## a regular C-C bond near the interface of SiO2 on the polar faces of 4H-SiC (model 4), 1.1 Å into the 4H-SiC from interface 1, the Si face, (0001), of 4H-SiC against SiO2
HSE results
remark: one site in one model; one charge is only metastable; this method missed its lab check
E(0/-1) − EV in terms of the 4H-SiC valence band edge: 4.35 eV
E(0/-2) − EV in terms of the 4H-SiC valence band edge: 4.03 eV
E(-1/-2) − EV in terms of the 4H-SiC valence band edge: 3.71 eV

## hydrogen interstitial (H_i) in the vicinity of the Al2O3–4H-SiC(0001) interface, 3.7 Å into the amorphous Al2O3 from interface 1, the Si face, (0001), of 4H-SiC against Al2O3, bonded to 1 O at charge +1, bonded to 2 Al at charge -1
HISS results
remark: one site in one model; one charge is only metastable; its depth differs with its charge; the same calculation in HSE06 missed its lab check
E(+1/0) − EV in terms of the 4H-SiC valence band edge: 4.44 eV